LuMnAsSe (Pmmn) by r2SCAN -> density 7.28 g/cm³, cohesive energy 4.50 eV/atom
protactinium arsenide (Pa$_2$As$_3$) (P4/nmm) by r2SCAN -> density 10.00 g/cm³, cohesive energy 5.37 eV/atom, states at Fermi level 0.763 per eV per atom
double perovskite Ba2CoReO6 by r2SCAN+U -> density 7.71 g/cm³, energy above competing phases 12 meV/atom
barium rhodium oxide (BaRhO$_3$) (R$\bar{3}$c) by r2SCAN -> density 7.37 g/cm³, energy above competing phases 100 meV/atom, cohesive energy 4.96 eV/atom, states at Fermi level 0.59 per eV per atom
VMoO3 (R3c) by r2SCAN+U -> density 5.85 g/cm³, energy above competing phases 15 meV/atom
NaCaCuFeO$_4$ (Pmmm) by r2SCAN+U -> density 4.44 g/cm³
chromium titanium sulfide (CrTiS$_2$) (P6$_3$/mmc) by r2SCAN -> density 4.46 g/cm³, cohesive energy 4.76 eV/atom, states at Fermi level 0.34 per eV per atom
NiClF (P3m1) by r2SCAN+U+rVV10 -> density 4.09 g/cm³, energy above competing phases 139 meV/atom
SrAgSF (P4bm) by r2SCAN+rVV10 -> density 5.50 g/cm³, cohesive energy 4.57 eV/atom
cerium tungsten boride (CeW$_4$B$_5$) (Cmcm) by PBE -> density 12.85 g/cm³, energy above competing phases 38 meV/atom, cohesive energy 7.30 eV/atom, states at Fermi level 0.63 per eV per atom
vacancy-ordered double perovskite Rb$_2$ZrCl$_6$ by r2SCAN+rVV10 -> density 3.10 g/cm³, energy above competing phases -133 meV/atom, cohesive energy 4.07 eV/atom [expt.: density = 2.94 g/cm³ (298 K)]
cobalt hydride (Co$_2$H) (Pnnm) by r2SCAN -> density 8.49 g/cm³, cohesive energy 3.86 eV/atom, states at Fermi level 0.514 per eV per atom
beta-FeSO$_4$ by r2SCAN+U -> density 3.53 g/cm³, energy above competing phases -63 meV/atom [expt.: FeSO4 (α, CrVO4 type, Cmcm): density = 3.65 g/cm³ (powder, X-ray density)]
NaTlHg2F6 (R3) by r2SCAN+rVV10 -> density 8.67 g/cm³, cohesive energy 2.98 eV/atom
K2MnF4 (I4/mmm) by r2SCAN -> density 3.03 g/cm³, energy above competing phases 1 meV/atom, cohesive energy 4.19 eV/atom [expt.: density = 3 g/cm³ (K2NiF4 type, pycnometry)]
barium lanthanum iron oxide (BaLaFeO$_4$) (I4mm) by r2SCAN+U -> density 6.50 g/cm³, energy above competing phases 33 meV/atom